Computed values

alpha-quartz silica in #154, H–Hf complex (H_i–Hf_Si), charge +1, C1 symmetry, local vibrational mode: the only one found about its light atoms, mainly a stretch of O-H by RPBE at r2SCAN's lattice (remark: further local modes may be missing; rough, as the stretch pulls hard on its neighbours) -> harmonic wavenumber 3203 cm-1
the reaction CO2* → CO* + O* on Ni(111) by harmonic transition-state theory on optB88-vdW//rev-vdW-DF2 (remark: the same calculation in rev-vdW-DF2 missed its lab check on barriers) -> log10 of the forward rate constant in s⁻¹ (200 °C) 5.8, log10 of the forward rate constant in s⁻¹ (300 °C) 6.7, log10 of the forward rate constant in s⁻¹ (400 °C) 7.3, log10 of the backward rate constant in s⁻¹ (300 °C, per site at unit coverages) -0.8, log10 of the reaction probability per collision from the gas (300 °C) -5.5
HCHO on clean Ge(100)-p(2×2) with buckled dimers, associative (non-dissociative) adsorption at 0.78 nm⁻² by r2SCAN+rVV10 -> net Bader charge on the adsorbate -0.85 e, vacuum level shift on adsorption 0.07 eV
the reaction COH* → CO* + H* on Ru(10-15) by harmonic transition-state theory on optB88-vdW//rev-vdW-DF2 (remark: the same calculation in rev-vdW-DF2 missed its lab check on barriers) -> log10 of the forward rate constant in s⁻¹ (200 °C) 10.3, log10 of the forward rate constant in s⁻¹ (300 °C) 10.7, log10 of the forward rate constant in s⁻¹ (400 °C) 11.0, log10 of the backward rate constant in s⁻¹ (300 °C, per site at unit coverages) 1.1
clean TiN(100), reaction MoO2Cl2 → MoO2Cl* + Cl* at a full inhibitor layer of pyridine (bound by pyridine → C5H4N* + ½ H2; 4.5 per nm²), less one molecule per cell,, at a gas pressure of 10 Pa, in a 1.78 nm² simulation cell by transition-state theory on r2SCAN+rVV10 (remark: not checked against measurements; from a constrained structure, not a true saddle; the adsorbed precursor is ionized, so this holds only at about one per cell; the product can fall back, so it assumes a further step that takes 1 s; with estimated vibrations) -> log10 of the net rate per site in s⁻¹, ignoring competing reactions (250 °C) 4.2, log10 of the net rate per site in s⁻¹, ignoring competing reactions (400 °C) 1.0, log10 of the net rate per site in s⁻¹, ignoring competing reactions (550 °C) -1.8
Cu(111) (clean surface), reaction [CH3S]* + Ru(EtCp)2 → EtCp* + [CH3S]Ru(EtCp)* (Ru(EtCp)2 = bis(ethylcyclopentadienyl)ruthenium) at a full inhibitor layer of methanethiol (bound by MeSH → CH3S* + ½ H2; 6.1 per nm²), supercell area of 1.48 nm² by r2SCAN+rVV10 (remark: not checked against measurements; a product has no bond to the surface, and might desorb; the separated products may be too high) -> reaction energy (from the separated reactants to the separated products) 3.47 eV
amorphous In-Ga oxide (In:Ga = 3:1), Ga atom (neighbours O at 1.80, 1.83, 1.86 and 2.10 Å; nearest metal In at 2.92 Å; 3.09 Å from the defect) at an O vacancy (charge +2; the missing O was bonded to 2 In and 1 Ga; nearest metals In at 2.5 Å, In at 2.6 Å, Ga at 2.9 Å, Ga at 3.1 Å and In at 3.5 Å) by HSE06 ΔSCF on r2SCAN geometries (remark: not checked against measurements; a learned potential made the glass; without the cell's charged background, about 0.2 eV higher per unit of positive charge) -> core-level Ga 2p binding-energy shift (relative to its element's mean in the defect-free film) 0.30 eV
clean Si(111) 2×2 surface with Si adatoms, reaction Si2H6(g) → SiH3* + SiH3* (dissociative adsorption; SiH3 goes to the Si adatom and SiH3 to the Si rest atom) at an adatom and the nearest rest atom (bare Si and bare Si), surface supercell of 1.54 nm² by transition-state theory on RPBE//r2SCAN+rVV10 (remark: r2SCAN+rVV10 missed its lab check on barriers) -> log10 of the rate of crossing the barrier in s⁻¹ (from the gas at 1 Torr, per free site, 400 °C) -3.6, log10 of the rate of crossing the barrier in s⁻¹ (from the gas at 1 Torr, per free site, 600 °C) -2.2, log10 of the rate of crossing the barrier in s⁻¹ (from the gas at 1 Torr, per free site, 800 °C) -1.3, log10 of the rate of crossing the barrier in s⁻¹ (from the gas at 1 Torr, per free site, 1000 °C) -0.7
aqueous reaction Al(OH)2(H2O)-OSi(OH)3 + F⁻ (Al–O cleavage, Al silicate cluster model), explicit solvation by 3 further H2O, 1 mol dm⁻³ etchant, mechanism in which the metal first coordinates the new ligand by DLPNO-CCSD(T)/CBS//B3LYP-D4 plus ωB97M-V/SMD solvation (remark: this method missed its lab check; the metal has fewer neighbors than in many solids, so may react far more easily than its film; the metal may hold too few waters; ωB97M-V's barriers on metals are below measured ones; forms with a further bridge, which can be much lower, were left out) -> Gibbs energy barrier at 25 °C (largest rise from the reactants or any minimum reached first) 77.3 kJ/mol, log10 of the Eyring rate per bond in s⁻¹ (25 °C, 1 mol/L of etchant) -0.8
hydroxylated (0001) surface of α-Al2O3 at a bridging OH coverage of 15.3 nm⁻², band of the Mo-O stretch of O bonded to Al and Mo (one mode per cell) at the reacting site before the step O-MoF5* + H2O → O-MoF4(OH)* + HF (earlier: MoF6 binds at O-H and loses F as HF), simulation cell of 1.4 nm² by r2SCAN+rVV10 (remark: such values missed their lab check in r2SCAN+rVV10) -> harmonic wavenumber 867 cm-1, harmonic wavenumber with D in place of H 867 cm-1
an isolated pair of neutral Fe and Sb atoms, lowest electronic state found, relative to the separate atoms by scalar-relativistic MP2 (remark: not checked against measurements; less sure, as one determinant describes the pair poorly) -> interaction energy (1.2 Å apart) 64.03 eV, interaction energy (1.4 Å apart) 27.25 eV
dissociation of adsorbed CH3C(CH)CH3 into adsorbed CH3C(C)CH3 and an adsorbed H atom on Al-terminated γ-TiAl(110) by optB88-vdW//rev-vdW-DF2 (remark: the same calculation in rev-vdW-DF2 missed its lab check) -> activation barrier from the adsorbed reactant 0.39 eV
gas-phase ion-pair formation e⁻ + AlMe(hfac) → Al(hfac)⁻ + CH3⁺ + e⁻, hfac: hexafluoroacetylacetonato by r2SCAN-D4//ωB97X-D3(BJ) (remark: not checked against measurements) -> thermochemical threshold energy at 0 K 10.84 eV
Si-N bond breaking by H2O (H3PO4-assisted, aqueous, Si3N4 cluster model Si(NH2)2(OH)-NHSiH3), 3 extra explicit H2O, [etchant] = 1 M, associative pathway by ωB97M-V/C-PCM//B3LYP-D4 (remark: this method missed its lab check; probably overstates the barrier, as another protonated group would leave first; ωB97M-V's Si-N barriers are far below those from measured etch rates) -> Gibbs energy barrier at 25 °C (largest rise from the reactants or any minimum reached first) 62.4 kJ/mol, log10 of the Eyring rate per bond in s⁻¹ (25 °C, 1 mol/L of etchant) 1.9
Ca/Ge co-substituted wurtzite AlN with cation-site fractions of 12.5% Ca and 12.5% Ge, σ = 0, single SQS configuration, Al36Ca6Ge6N48 by r2SCAN+rVV10 (remark: this method missed its lab check) -> electromechanical coupling kt² 6.2 %
H3O⁺-assisted Si–O scission of Si(NH2)(OH)2-OSiH3 (SiON cluster model) by HF in water, reactants plus 3 explicit H2O, preformed etchant complex conc. 1 M, associative mechanism by ωB97M-V/C-PCM//B3LYP-D4 (remark: this method missed its lab check; probably overstates the barrier, as another protonated group would leave first) -> Gibbs energy barrier at 25 °C (largest rise from the reactants or any minimum reached first) 31.5 kJ/mol, log10 of the Eyring rate per bond in s⁻¹ (25 °C, 1 mol/L of preassociated etchant) 7.3
the aqueous conversion of [Fe(OH)3(H2O)3] (distorted octahedral, sextet) to [Fe(OH)3(H2O)2] (trigonal bipyramidal, sextet), balanced by liquid water by r2SCAN-D4/SMD//B3LYP-D4 with no outer waters (remark: not checked against measurements) -> standard Gibbs energy change at 25 °C -10.3 kJ/mol
Al(110) surface carrying 2.2 adsorbed oxygen atoms per nm², with no termination before adsorption, reaction O(g) → O(surface), cell area 0.90 nm² by rev-vdW-DF2//r2SCAN+rVV10 (remark: r2SCAN+rVV10 missed its lab check) -> mean reaction energy (from zero up to this coverage) -7.26 eV
hydrogen interstitial defect in amorphous In-Ga-Zn oxide of metal composition In:Ga:Zn = 3:1:2, realization no. 5 of the 168-atom cell by r2SCAN + transition-state theory (remark: a learned potential made the glass; not checked against measurements) -> ratio of the proton's diffusivity to the deuteron's (at 100 °C) 1.8, ratio of the proton's diffusivity to the deuteron's (at 200 °C) 1.7, ratio of the proton's diffusivity to the deuteron's (at 300 °C) 1.6, ratio of the proton's diffusivity to the deuteron's (at 400 °C) 1.6
aqueous [ReO3F(H2O)2] complex, distorted octahedral coordination, spin singlet by ωB97M-V/SMD//B3LYP-D4 with no outer waters -> HOMO energy -11.232 eV, LUMO energy (may be a diffuse state) -0.493 eV, continuum solvation energy -137.2 kJ/mol, dipole moment 11.90 D
amorphous InGaZnO4 quenched at 270 K/ps, O atom (bonded to 2 In and 1 Ga; 3.42 Å from the defect) at an O vacancy (charge 0; the missing O was bonded to 1 In, 1 Ga and 1 Zn; nearest metals Ga at 1.6 Å, In at 2.4 Å, Zn at 2.5 Å, Zn at 2.8 Å and In at 3.0 Å) by r2SCAN meta-GGA (remark: not checked against measurements; a learned potential made the glass; it may ionize in a larger cell; with the core hole its sign may differ) -> initial-state O 1s binding-energy shift (relative to its element's mean in the defect-free film) -0.30 eV, initial-state O 1s binding-energy shift (relative to the same atom without the defect) 0.17 eV
SiH2I adsorbed on the (131) surface of C54-phase TiSi2 with mixed Si/Ti termination (lattice parameters a < b < c) by rev-vdW-DF2 -> net Bader charge on the adsorbate -0.69 e, work function change on adsorption (one adsorbate per 1.11 nm²) 0.31 eV, highest harmonic wavenumber of the adsorbate 2086 cm-1
AlN(0001), with three F for every four top Al atoms, surface N atom (bonded to 4 Al; 2.5 Å below the surface's top heavy atom; one of 5 alike) by HSE06 ΔSCF on r2SCAN+rVV10 geometries (remark: its lab check passed, but had no case like this; the slab has an unscreened polarization field) -> core-level N 1s binding energy (from the vacuum level, calibrated to one measured line) 403.04 eV
β-Si3N4(0001) with 6.0 F and 6.0 NH per nm², recoil ejection of N from the surface, N knocked outward at 0° to the surface normal, starting 1.13 Å below the highest atom, 3 N-Si bonds to the substrate, 1.50 nm² supercell at 0 K by HSE06 on r2SCAN geometries (remark: not checked against measurements) -> frozen-atom removal energy (to take neutral N far away with every atom frozen) 11.72 eV
gas-phase reaction CH3NHCCH → CH3NCCH + H by r2SCAN-D4//PBE0-D3(BJ) (remark: not checked against measurements) -> reaction enthalpy at 298 K 314.0 kJ/mol
Mg/Ta co-substituted wurtzite AlN with cation-site fractions of 25% Mg and 12.5% Ta, (0001) film, -2% biaxial strain, Al30Mg12Ta6N48 SQS cell, homogeneous polarization switching via the h-BN-like structure by HSE06 on r2SCAN+rVV10 geometries (remark: not checked against measurements) -> switching barrier 373.9 meV per formula unit
a-InGaZnO (In:Ga:Zn = 5:1:3), O atom (bonded to 3 In; 1.78 Å from the defect) at interstitial H (charge -1; as a hydroxyl; nearest metals Zn at 2.3 Å, Zn at 2.6 Å, Zn at 2.6 Å, In at 2.7 Å and Ga at 3.0 Å) by r2SCAN meta-GGA (remark: such values missed their lab check; a learned potential made the glass; it may ionize in a larger cell; metals trap two of the electrons, and in HSE06 such forms are almost never as stable as charge +1; the sign means little, as η is near 1) -> quadrupole coupling C_Q of ¹⁷O 3.82 MHz, field-gradient asymmetry η 0.97
gas-phase addition pathway from MoO2Cl2 + N2H4 to MoO(NH2NH)(OH)Cl2 by transition-state theory with Eckart tunneling on r2SCAN-D4//ωB97X-D3(BJ) (remark: not checked against measurements; may be far slower at low pressure) -> log10 of the rate constant in cm³ molecule⁻¹ s⁻¹ (100 °C, high-pressure limit) -20.7, log10 of the rate constant in cm³ molecule⁻¹ s⁻¹ (200 °C, high-pressure limit) -19.6, log10 of the rate constant in cm³ molecule⁻¹ s⁻¹ (300 °C, high-pressure limit) -18.8, log10 of the rate constant in cm³ molecule⁻¹ s⁻¹ (400 °C, high-pressure limit) -18.2
freestanding (011)-oriented ZrO2 thin film 8 cation layers thick, cut from the ferroelectric orthorhombic Pca2_1 phase, polar axis: c, cell: 1x2 (76 Å²), adsorbates: OH⁻ (positive face) and H⁺ (negative face), pairs per cell: 3 by r2SCAN on r2SCAN+rVV10 geometries (remark: not checked against measurements) -> energy of the crystal that it was cut from relative to the bulk monoclinic (P21/c) phase 50.0 meV per cation
the reaction Ru(tmm)(CO)3(g) + 4 SiHCl3(g) → RuSi(s) + 3 SiCl4(g) + 2 C2H2(g) + 3 CO(g) + 3 H2(g), tmm: trimethylenemethane by r2SCAN+rVV10//rev-vdW-DF2 (remark: this method missed its lab check, putting depositions too far uphill) -> electronic reaction energy 6.16 eV, reaction free energy with each gas at 1 bar (200 °C) 1.80 eV, reaction free energy with each gas at 1 bar (300 °C) 1.02 eV, reaction free energy with each gas at 1 bar (400 °C) 0.24 eV
a free-standing (011) film of 12 cation layers cut from polar orthorhombic (Pca21) Hf0.5Zr0.5O2, polar axis c, Hf and Zr in alternate planes, with 1 × (F⁻ added on the positive face and O replaced by F on the negative face) per 37 Å² cell by r2SCAN+rVV10 (remark: not checked against measurements) -> change from the bulk in the spacing between cation layers 7 and 8 (counted from the polarization's positive face) -0.4 %, change from the bulk in the spacing between cation layers 8 and 9 (counted from the polarization's positive face) 0.8 %, change from the bulk in the spacing between cation layers 9 and 10 (counted from the polarization's positive face) -1.2 %, change from the bulk in the spacing between cation layers 10 and 11 (counted from the polarization's positive face) 4.2 %, change from the bulk in the spacing between cation layers 11 and 12 (counted from the polarization's positive face) -9.4 %
NiCl2 (10-14), reaction Ni* + 2 Cl* + dmpe(g) → Ni vacancy + NiCl2(dmpe)(g) (dmpe = 1,2-bis(dimethylphosphino)ethane) at a top Ni atom (originally bonded to 5 Cl), cell area 1.44 nm² by HSE06-D3(BJ)//r2SCAN+rVV10 (remark: not checked against measurements; another spin state is close in energy) -> overall reaction energy per atom removed 0.64 eV